Within DFT-PBE, Sr2IrO4 (I4/mmm) (at 3 GPa) is found to have a density of states within about 0.2 eV of the Fermi energy of 0.536 states/eV per atom.

Ru3Pd2Ge2Si3 (Cmmm) was studied in r2SCAN+D3(BJ), where its density of states within about 0.2 eV of the Fermi energy equals 0.276 states/eV per atom.